Simulation summary

Crystal & Symmetry & Case & Functional & Result \\
\hline
HfMoN₂ & #123 & on the lattice of TiMoN2 & r²SCAN & average DOS within approximately ±0.2 eV of the Fermi level 0.531 states/eV per atom; average band velocity magnitude at EF 5.582 10⁵ m/s \\
TaMoS₄ & #187 & +3% biaxial strain in the (0001) plane, other dimensions held & rSCAN & average DOS within approximately ±0.2 eV of the Fermi level 0.409 states/eV per atom \\
Cd7Sn & P4/mmm & - & r²SCAN & average DOS within approximately ±0.2 eV of the Fermi level 0.353 states/eV per atom \\
L12 ScGa₃ & - & on the lattice of ScAl3 & PBEsol & average DOS within approximately ±0.2 eV of the Fermi level 0.414 states/eV per atom; average band velocity magnitude at EF 6.906 10⁵ m/s \\
Au2NiSn & Fm-3m & - & TPSS & average DOS within approximately ±0.2 eV of the Fermi level 0.592 states/eV per atom; average band velocity magnitude at EF 5.937 10⁵ m/s \\
Mg₂HgZnO₄ & #123 & +1.5% biaxial strain in the (100) plane, other dimensions held & r²SCAN & average DOS within approximately ±0.2 eV of the Fermi level 0.085 states/eV per atom; energy relative to the unstrained structure 4.681 meV atom⁻¹; avg. in-plane stress (+ = tension) 4.604 GPa \\
Zr₂CSn MAX phase & - & -0.8% uniaxial strain along [11-20] & r²SCAN & average DOS within approximately ±0.2 eV of the Fermi level 0.383 states/eV per atom; energy relative to the unstrained structure 0.767 meV atom⁻¹; applied uniaxial stress (σ > 0 for tension) -1.597 GPa \\
B2 NiGa & #221 & - & PBEsol & average DOS within approximately ±0.2 eV of the Fermi level 0.428 states/eV per atom; average band velocity magnitude at EF 7.317 10⁵ m/s; shear modulus (VRH average) 49.69 GPa; VRH Young's modulus 136.5 GPa; stiffness matrix element C11 205.0 GPa; stiffness matrix element C12 167.5 GPa \\
MgCu₄Sn & #216 & +2% uniaxial strain along [110], other dimensions held & r²SCAN & average DOS within approximately ±0.2 eV of the Fermi level 0.146 states/eV per atom; energy relative to the unstrained structure 3.202 meV atom⁻¹; applied uniaxial stress (σ > 0 for tension) 3.866 GPa \\
A15 V₃Sn & - & +0.5% biaxial strain in the (001) plane & r²SCAN & average DOS within approximately ±0.2 eV of the Fermi level 1.293 states/eV per atom \\
NiAl₃ & #166 & - & PBEsol & average DOS within approximately ±0.2 eV of the Fermi level 0.313 states/eV per atom; average band velocity magnitude at EF 6.882 10⁵ m/s \\
TiCrC₂ & #166 & +1.5% biaxial strain in the (11-20) plane & PBEsol & average DOS within approximately ±0.2 eV of the Fermi level 0.478 states/eV per atom; average band velocity magnitude at EF 2.844 10⁵ m/s; energy relative to the unstrained structure 7.694 meV atom⁻¹; avg. in-plane stress (+ = tension) 9.157 GPa \\